r2SCAN-D4//ωB97X-D3(BJ) predicts that vapor-phase HCl addition to RuOF<sub>4</sub> producing Ru(OH)ClF<sub>4</sub> (remark: not checked against measurements; spin-contaminated) has a transition-state enthalpy relative to the separated reactants at 298 K for the triplet pathway of 75.1 kJ mol⁻¹.

ωB97M(2)//ωB97M-V gives the gas-phase reaction BH2(nPr) → BH3 + propene (remark: the same calculation in ωB97M-V missed its lab check; the saddle lies below the separated products) a single-step enthalpy barrier at 298 K of 80.1 kJ mol⁻¹.

ωB97M(2)//PBE0-D3(BJ) predicts that the gas-phase reaction Co(MeCp)(cod) + H2 → CoH(cod) + MeCpH (cod: 1,5-cyclooctadiene) (remark: not checked against measurements; the saddle lies below the separated products; far from the other functionals; the products need a change of spin; oxidative addition wasn't searched) has an enthalpy of activation at 298 K (one step, relative to separated reactants) of 317.8 kJ mol⁻¹.

ωB97M-V//ωB97X-D3(BJ) gives the homogeneous gas-phase protolytic reaction between SiH<sub>3</sub>N(CH<sub>3</sub>)<sub>2</sub> and HCl producing SiH<sub>3</sub>Cl and HN(CH<sub>3</sub>)<sub>2</sub> (remark: this method missed its lab check on activation energies) a ΔH‡ (298 K, singlet path, vs. separated reactants) of -23.8 kJ mol⁻¹.

optB88-vdW//PBE0-D3(BJ) gives the gas-phase reaction cyclo[C(CH(CH3)2)CH2CH2CH(CH3)CH2CH] → cyclo[C(CH(CH3)2)CHCH2CH(CH3)CHCH] + H2 (remark: the same calculation in ωB97M-V missed its lab check on main-group barriers) a single-step activation enthalpy at 298 K of 220.9 kJ mol⁻¹.

r2SCAN-D4//ωB97M-V predicts that the gas-phase reaction AsH2(NEtMe) → AsH3 + MeN=CHMe (remark: not checked against measurements) has a single-step enthalpy barrier at 298 K of 228.8 kJ mol⁻¹.

ωB97M-V//PBE0-D3(BJ) predicts that the gas-phase reaction SnI4 + H2O → SnI3(OH) + HI (remark: not checked against measurements; the barrier from the reactants' complex may be much higher) has an enthalpy of activation at 298 K (one step, relative to separated reactants) of 88.0 kJ mol⁻¹, a single-step Gibbs energy of the transition state relative to separated reactants at 298 K and 1 bar of 126 kJ mol⁻¹, a single-step Gibbs energy of the transition state relative to separated reactants at 500 K and 1 bar of 152 kJ mol⁻¹ and a single-step Gibbs energy of the transition state relative to separated reactants at 700 K and 1 bar of 178 kJ mol⁻¹.

r2SCAN-D4//PBE0-D3(BJ) predicts that the gas-phase reaction SiH3(OEt) → SiH2 + EtOH (remark: not checked against measurements; the saddle lies below the separated products) has a single-step enthalpy barrier at 298 K of 299.6 kJ mol⁻¹.

PBE0-D3(BJ) gives the gas-phase reaction AlH2(acac) → AlH(CH3C(O)CHC(CH2)O) + H2 (acac: acetylacetonate) (remark: the same calculation in ωB97M-V missed its lab check on main-group barriers) a single-step activation enthalpy at 298 K of 184.9 kJ mol⁻¹ and a ΔS‡ at 298 K and 1 bar for one step of -17 J/(mol K).

r2SCAN-D4//PBE0-D3(BJ) gives the gas-phase reaction Ti(OiPr)4 + SiH4 → TiH(OiPr)3 + SiH3(OiPr) (remark: not checked against measurements; the saddle lies below the separated products; a lower saddle may have been missed) an enthalpy of activation at 298 K (one step, relative to separated reactants) of 53.2 kJ mol⁻¹.

r2SCAN-D4//PBE0-D3(BJ) gives the gas-phase reaction Ti(OEt)4 + H2 → TiH(OEt)3 + EtOH (remark: not checked against measurements; the saddle lies below the separated products) an enthalpy of activation at 298 K (one step, relative to separated reactants) of 127.4 kJ mol⁻¹.

CCSD(T)//PBE0-D3(BJ) predicts that the gas-phase reaction RhCp(C2H4)2 + NH3 → Rh(NH2)(C2H4)2 + CpH (remark: not checked against measurements; the saddle lies below the separated products; the barrier from the reactants' complex may be much higher) has an enthalpy of activation at 298 K (one step, relative to separated reactants) of 168.5 kJ mol⁻¹.

PW6B95-D3(BJ)//ωB97X-D3(BJ) predicts that the gas-phase ligand exchange GeCl4 + Al(C2H5)3 → GeCl3CH2CH3 + Al(C2H5)2Cl (remark: not checked against measurements) has a ΔH‡ (298 K, singlet path, vs. separated reactants) of 33.3 kJ mol⁻¹.

CCSD(T)//PBE0-D3(BJ) gives the gas-phase reaction Li(dmap) + H2O → Li(OH) + Hdmap (dmap: 1-dimethylamino-2-propoxo) (remark: not checked against measurements; the saddle lies below the separated products; the reactants first form a complex; the barrier from the reactants' complex may be much higher) an enthalpy of activation at 298 K (one step, relative to separated reactants) of -84.8 kJ mol⁻¹.

ωB97M-V//PBE0-D3(BJ) predicts that the gas-phase reaction AsH2(SMe) → AsH + MeSH (remark: not checked against measurements; the products need a change of spin) has a single-step enthalpy barrier at 298 K of 180.4 kJ mol⁻¹, a one-step free-energy barrier, ΔG‡, at T = 298 K and p = 1 bar of 177 kJ mol⁻¹, a one-step free-energy barrier, ΔG‡, at T = 500 K and p = 1 bar of 176 kJ mol⁻¹ and a one-step free-energy barrier, ΔG‡, at T = 700 K and p = 1 bar of 175 kJ mol⁻¹.

ωB97M(2)//PBE0-D3(BJ) predicts that the gas-phase reaction LaH3 + NH3 → LaH2(NH2) + H2 (remark: not checked against measurements; the reactants first form a complex; the barrier from the reactants' complex may be much higher) has an enthalpy of activation at 298 K (one step, relative to separated reactants) of -61.9 kJ mol⁻¹.